Crystal; Case; Functional; Remark; Shortest bond from adsorbate F to surface Zr [Å]; Shortest bond from adsorbate C to surface O [Å]; Largest change in C-F bond length on adsorption [Å]
CF3 adsorbed on bare monoclinic ZrO2(-111); coverage 0.75 per nm², intact; r2SCAN+rVV10; at best metastable, as a reacted form is lower in r2SCAN+rVV10; 2.71; 1.29; 0.078